formula & space group & system & method & remark & result \\
\hline
Pt$_5$Sr$_3$Ba & No. 63 & - & r2SCAN & - & volume 26.4 Å³/atom \\
CoTa2O7 & C222 & - & r²SCAN+U+rVV10 & - & formation energy -2.44 eV/atom \\
tungsten dinitride & No. 187 & - & r2SCAN & - & shear modulus 240 GPa; Young's modulus 592 GPa \\
WScB$_4$ & No. 65 & - & r2SCAN & - & bulk modulus 238 GPa \\
MoTaLaKO$_6$ & No. 1 & - & r2SCAN & - & density 7.05 g/cm³; energy above competing phases 68 meV/atom; cohesive energy 6.39 eV/atom \\
Ni$_2$YC$_2$ & No. 129 & - & r2SCAN & - & volume 11.8 Å³/atom \\
Au$_2$O$_2$F$_6$ & No. 72 & - & r²SCAN+rVV10 & - & formation energy -0.91 eV/atom \\
Sc$_3$CaO$_5$ & No. 63 & (131)-oriented surface & r2SCAN & - & surface energy 1.19 J/m2 \\
Ta$_3$GaN$_6$ & No. 206 & - & r2SCAN & - & density 10.18 g/cm³; cohesive energy 6.56 eV/atom \\
MgZnBeO3 & Cc & - & r2SCAN & - & volume 9.8 Å³/atom \\
SnTl$_2$S$_2$ & No. 164 & - & r²SCAN+rVV10 & - & volume 27.5 Å³/atom \\
CuAg$_2$F$_6$ & No. 10 & - & HSE06 & - & computed least direct gap 1.93 eV \\
V$_2$LaBaO$_6$ & No. 123 & - & r2SCAN & the magnetic order is undecided & largest atomic moment 1.10 μB; magnetisation 0.00 T; size of the spin polarisation at Fermi level 0.00 % \\
HfTi8PbSi2C6 & P3m1 & - & r2SCAN & - & net magnetic moment 0.00 μB/atom \\
Ni$_3$Cd$_4$Mg$_{14}$O$_{21}$ & No. 12 & - & r²SCAN+U & the magnetic order is undecided & net magnetic moment 0.14 μB/atom \\
TaTiAlN$_4$ & No. 12 & - & r2SCAN & - & net magnetic moment 0.00 μB/atom \\